Computed values

- Sc₆Ag₅Sn (space group #71): DFT (r2SCAN) absorption cross section per particle volume (C_abs/V) for a small sphere immersed in water, 400 to 700 nm 22 μm²/μm³, absorption cross section per particle volume (C_abs/V) for a small sphere immersed in water, 700 to 1350 nm 10 μm²/μm³
- Ca₂ScS₃ (space group #164): DFT (r2SCAN) absorption cross section per particle volume (C_abs/V) for a small sphere immersed in water, 400 to 700 nm 7.5 μm²/μm³, absorption cross section per particle volume (C_abs/V) for a small sphere immersed in water, 700 to 1350 nm 24 μm²/μm³
- Mg5Ag4Au (space group P4/mmm): DFT (r2SCAN) absorption cross section per particle volume (C_abs/V) for a small sphere immersed in water, 400 to 700 nm 10 μm²/μm³, absorption cross section per particle volume (C_abs/V) for a small sphere immersed in water, 700 to 1350 nm 2.8 μm²/μm³
- Ga₂Sn (space group #139): DFT (r2SCAN) absorption cross section per particle volume (C_abs/V) for a small sphere immersed in water, 400 to 700 nm 2.7 μm²/μm³, absorption cross section per particle volume (C_abs/V) for a small sphere immersed in water, 700 to 1350 nm 0.85 μm²/μm³
- V₆InGa (space group #200): DFT (r2SCAN) absorption cross section per particle volume (C_abs/V) for a small sphere immersed in water, 400 to 700 nm 11 μm²/μm³, absorption cross section per particle volume (C_abs/V) for a small sphere immersed in water, 700 to 1350 nm 4.4 μm²/μm³
- HfPdCuAl (space group #187): DFT (r2SCAN) absorption cross section per particle volume (C_abs/V) for a small sphere immersed in water, 400 to 700 nm 15 μm²/μm³, absorption cross section per particle volume (C_abs/V) for a small sphere immersed in water, 700 to 1350 nm 8.1 μm²/μm³
- BaLaAu₂Sb₂ (space group #194): r²SCAN+rVV10 absorption cross section per particle volume (C_abs/V) for a small sphere immersed in water, 400 to 700 nm 13 μm²/μm³, absorption cross section per particle volume (C_abs/V) for a small sphere immersed in water, 700 to 1350 nm 3.8 μm²/μm³
- YPbH (space group #187): DFT (r2SCAN) absorption cross section per particle volume (C_abs/V) for a small sphere immersed in water, 400 to 700 nm 13 μm²/μm³, absorption cross section per particle volume (C_abs/V) for a small sphere immersed in water, 700 to 1350 nm 7.7 μm²/μm³
- Mg₈NiCu₂ (space group #12): DFT (r2SCAN) absorption cross section per particle volume (C_abs/V) for a small sphere immersed in water, 400 to 700 nm 11 μm²/μm³, absorption cross section per particle volume (C_abs/V) for a small sphere immersed in water, 700 to 1350 nm 3.3 μm²/μm³
- Y₃As₂Se (space group #164): DFT (r2SCAN) absorption cross section per particle volume (C_abs/V) for a small sphere immersed in water, 400 to 700 nm 7.5 μm²/μm³, absorption cross section per particle volume (C_abs/V) for a small sphere immersed in water, 700 to 1350 nm 19 μm²/μm³
- Y₃Pd₃Ga (space group #12): DFT (r2SCAN) absorption cross section per particle volume (C_abs/V) for a small sphere immersed in water, 400 to 700 nm 23 μm²/μm³, absorption cross section per particle volume (C_abs/V) for a small sphere immersed in water, 700 to 1350 nm 6.1 μm²/μm³
- La₃Pd₂Sn₇ (space group #65): DFT (r2SCAN) absorption cross section per particle volume (C_abs/V) for a small sphere immersed in water, 400 to 700 nm 15 μm²/μm³, absorption cross section per particle volume (C_abs/V) for a small sphere immersed in water, 700 to 1350 nm 4.5 μm²/μm³
- LaY₂AcSe₄ (space group #10): r²SCAN+rVV10 absorption cross section per particle volume (C_abs/V) for a small sphere immersed in water, 400 to 700 nm 47 μm²/μm³, absorption cross section per particle volume (C_abs/V) for a small sphere immersed in water, 700 to 1350 nm 8.6 μm²/μm³
- YNi₆Ga₄ (space group #187): DFT (r2SCAN) absorption cross section per particle volume (C_abs/V) for a small sphere immersed in water, 400 to 700 nm 21 μm²/μm³, absorption cross section per particle volume (C_abs/V) for a small sphere immersed in water, 700 to 1350 nm 4.9 μm²/μm³
- HfTiAuIn (space group #99): DFT (r2SCAN) absorption cross section per particle volume (C_abs/V) for a small sphere immersed in water, 400 to 700 nm 18 μm²/μm³, absorption cross section per particle volume (C_abs/V) for a small sphere immersed in water, 700 to 1350 nm 6.3 μm²/μm³
- SrAgZn₂In (space group #44): DFT (r2SCAN) absorption cross section per particle volume (C_abs/V) for a small sphere immersed in water, 400 to 700 nm 27 μm²/μm³, absorption cross section per particle volume (C_abs/V) for a small sphere immersed in water, 700 to 1350 nm 3.7 μm²/μm³